Pd2AuBr6 [C2/m] was studied in r²SCAN+rVV10 shifted to the HSE06 gap, where its computed optical absorption onset relative to Eg equals 0.18 eV, its photon energy hν at the 10 per micron onset of direct absorption equals 1.29 eV, its α_dir(589 nm) equals 9.7 per μm and its η_max of an ideal 0.5 μm thick solar cell (direct transitions only) equals 27.4 %.
Cs4NaCuO2Se [P4/mmm, no. 123] was studied in r²SCAN+rVV10 shifted to the HSE06 gap, where its computed optical absorption onset relative to Eg equals 0.92 eV, its photon energy hν at the 10 per micron onset of direct absorption equals 3.82 eV, its α_dir(589 nm) equals 0.00 per μm and its η_max of an ideal 0.5 μm thick solar cell (direct transitions only) equals 2.6 %.
Within r²SCAN shifted to the HSE06 gap, IrP2 [P21/c] is found to have a computed optical absorption onset relative to Eg of 0.95 eV, a photon energy hν at the 10 per micron onset of direct absorption of 2.42 eV, an α_dir(589 nm) of 0.00 per μm and a η_max of an ideal 0.5 μm thick solar cell (direct transitions only) of 9.2 %.
Within r²SCAN shifted to the HSE06 gap, Ag2Cr2VS6 [C2/m, no. 12] is found to have a computed optical absorption onset relative to Eg of 0.22 eV, a photon energy hν at the 10 per micron onset of direct absorption of 1.50 eV, an α_dir(589 nm) of 10 per μm and a η_max of an ideal 0.5 μm thick solar cell (direct transitions only) of 26.5 %.